DFT results

Q: What does DFT-PBEsol give for a Sn-for-Ge substitution (Sn_{Ge}) (7-fold site) in orthorhombic Pt₅NiGe₃Si (space group Amm2, no. 38) (1-in-9 replacement)?
A: The substitution energy is 0.3 eV.

Task: estimate the DFT-PBEsol result for boron-site zinc in AlBN2 (space group #26) (sublattice concentration 1/16).
Answer: substitution energy 3.5 eV

Q: What does TPSS give for P substituting for Sb in Au5Sb (space group R32) (1 in 4) (remark: doubtful: it includes the strain energy of another functional's geometry)?
A: The substitution energy is 1.0 eV.

Task: estimate the optB88-vdW result for Cd substituting for In (site 2 of 2) in InGa2N3 (space group P3m1) (1 in 6) (remark: doubtful: it includes the strain energy of another functional's geometry).
Answer: substitution energy 1.4 eV

Q: What does DFT-PBE give for N substituting for O (2-fold site) in PbSrNb2O6 (space group Cmmm) (1 in 18)?
A: The substitution energy is 2.1 eV.

Task: estimate the WC result for Al substituting for Ge (site 2 of 2) in Pt2Ge (space group P31m) (1 in 9) (remark: doubtful: it includes the strain energy of another functional's geometry).
Answer: substitution energy -1.2 eV

Q: What does vdW-DF-C09 give for a Si-for-Ga substitution (Si_{Ga}) (site 4 of 4) in trigonal Ga₄TeSeS₂ (space group P3m1, no. 156) (1-in-16 replacement) (remark: doubtful: it includes the strain energy of another functional's geometry)?
A: The substitution energy is 1.4 eV.

Q: What does PET-OMAD-S (machine-learned potential) give for an As-for-S substitution (As_{S}) (site 4 of 4) in hexagonal TaW₂MoS₈ (space group P-6m2, no. 187) (1-in-24 replacement) (remark: doubtful: it includes the strain energy of another functional's geometry)?
A: The substitution energy is 2.2 eV.

Task: estimate the DFT-r2SCAN result for a N-for-O substitution (N_{O}) (site 3 of 8) in triclinic silica (space group P1, no. 1) (1-in-16 replacement) (remark: doubtful: it includes the strain energy of another functional's geometry).
Answer: substitution energy 5.3 eV

Task: estimate the DFT-PBEsol result for As substituting for Sn in SnSi7 (space group P3m1) (1 in 4).
Answer: substitution energy -0.2 eV

Task: estimate the MACE-MPA-0 (machine-learned potential) result for a Hg-for-In substitution (Hg_{In}) in hexagonal In₂GaAlO₆ (space group P-6m2, no. 187) (1-in-6 replacement).
Answer: substitution energy 4.2 eV

Q: What does DFT-PBE give for Zn substituting for Ga in GaP (space group P3m1) (under +0.75% of biaxial strain in the (0001) plane, 1 in 18) (remark: doubtful)?
A: The substitution energy is 0.8 eV.

Q: What does DFT-PBE give for a Mn-for-Li substitution (Mn_{Li}) in cubic LiMg₃Ag₄ (space group Im-3m, no. 229) (1-in-4 replacement) (remark: doubtful)?
A: The substitution energy is 1.1 eV.

Q: What does DFT-r2SCAN give for a Ta-for-Hf substitution (Ta_{Hf}) (site 2 of 3) in hexagonal Hf₅Zr (space group P-6m2, no. 187) (1-in-20 replacement) (remark: doubtful: it includes the strain energy of another functional's geometry)?
A: The substitution energy is 0.7 eV.

Task: estimate the DFT-PBEsol result for an As-for-Ge substitution (As_{Ge}) in orthorhombic Si₄C₃Ge (space group Amm2, no. 38) (1-in-4 replacement).
Answer: substitution energy -0.6 eV

Q: What does vdW-DF-C09 give for a Si-for-P substitution (Si_{P}) (next to 1 Ga and 3 In) in monoclinic In₃Ga₃P₂As₄ (space group Pm, no. 6) (1-in-4 replacement) (remark: doubtful: it includes the strain energy of another functional's geometry)?
A: The substitution energy is 1.4 eV.

Task: estimate the DFT-PBE result for an As-for-S substitution (As_{S}) (next to 3 Hf) in trigonal HfZrS₄ (space group P-3m1, no. 164) ((0001)-oriented, in-plane biaxial strain of +1.5%, 1 of 16 sites doped) (remark: doubtful: it includes the strain energy of another functional's geometry).
Answer: substitution energy 2.8 eV

Q: What does PBE+D3(BJ) give for Nb substituting for Hf in HfTiTe4 (space group P-3m1) (1 in 4)?
A: The substitution energy is 1.2 eV.

Q: What does MACE-MPA-0 (machine-learned potential) give for Fe substituting for Mo in MoNbTe4 (space group P-6m2) (1 in 4) (remark: doubtful: it includes the strain energy of another functional's geometry)?
A: The substitution energy is 1.5 eV.

Task: estimate the rVV10 result for a P-for-S substitution (P_{S}) (site 3 of 3) in trigonal W₂S₃Se (space group P3m1, no. 156) (1-in-12 replacement).
Answer: substitution energy 1.7 eV

Task: estimate the DFT-PBEsol result for Sn substituting for Mo in NbMoN2 (space group P-6m2) (1 in 9).
Answer: substitution energy 2.7 eV

Task: estimate the SevenNet-0 (machine-learned potential) result for a Sn-for-Ru substitution (Sn_{Ru}) in rhombohedral LaSc₂RuO₆ (space group R3, no. 146) (1-in-4 replacement).
Answer: substitution energy -2.1 eV

Q: What does DFT-PBE give for a vanadium-for-Mn substitution in pyrolusite (manganese dioxide) (1-in-8 replacement) (remark: doubtful: it includes the strain energy of another functional's geometry)?
A: The substitution energy is -2.4 eV.

Task: estimate the DFT-r2SCAN result for a Ge-for-Ga substitution (Ge_{Ga}) in tetragonal Hf₂GaSb₃ (space group P-4m2, no. 115) (1-in-4 replacement).
Answer: substitution energy 0.1 eV

Task: estimate the MACE-MPA-0 (machine-learned potential) result for S substituting for Se (site 1 of 4) in NbW2MoSe8 (space group Pmm2) (1 in 16) (remark: doubtful: it includes the strain energy of another functional's geometry).
Answer: substitution energy -0.3 eV

Q: What does DFT-PBE give for Al substituting for Zn (site 3 of 3) in CoZn3O4 (space group Pm) (1 in 12) (remark: doubtful: it includes the strain energy of another functional's geometry)?
A: The substitution energy is -2.5 eV.

Q: What does PET-MAD-S 1.6 (machine-learned potential) give for Ga substituting for Ge in GeSb2Te4 (space group R-3m) (1 in 4)?
A: The substitution energy is -0.6 eV.

Task: estimate the PBE+D3(BJ) result for a Cr-for-W substitution (Cr_{W}) (site 1 of 2) in orthorhombic TaW₂ReSe₈ (space group Pmm2, no. 25) (1-in-4 replacement).
Answer: substitution energy 0.3 eV

Q: What does MACE-MPA-0+D3(BJ) (machine-learned potential) give for a Ge-for-Sb substitution (Ge_{Sb}) in rhombohedral GaAlSbBi (space group R3m, no. 160) (1-in-7 replacement)?
A: The substitution energy is 0.6 eV.

Q: What does DFT (LDA) give for a Cl-for-O substitution (Cl_{O}) (site 3 of 3) in orthorhombic tantala (space group Cmmm, no. 65) (1-in-20 replacement) (remark: doubtful: it includes the strain energy of another functional's geometry)?
A: The substitution energy is 3.5 eV.

Q: What does DFT-PBE give for a N-for-C substitution (N_{C}) in rhombohedral TiTaC₂ (space group R-3m, no. 166) (1-in-14 replacement)?
A: The substitution energy is -1.2 eV.

Task: estimate the DFT-PBEsol result for an O-for-N substitution (O_{N}) in rhombohedral Ga₂NP (space group R3m, no. 160) (1-in-7 replacement).
Answer: substitution energy -1.8 eV